Computed values

cyclo[CH(SiCl2)CHCHCHCH](a) → Cp(a) + SiCl2(a) step on a Ti5Si3(0001) slab with mixed Si–Ti termination; rev-vdW-DF2 (remark: the saddle has no imaginary mode on a rigid slab; the program warned about an electronic state; the barrier may be too low, as DFT didn't follow the whole path); silicon-carbon distance in the activated complex (bond being broken) 2.42 Å; q_ads(TS), net Bader charge -1.51 e; ZPVE correction to the forward barrier height 0.01 eV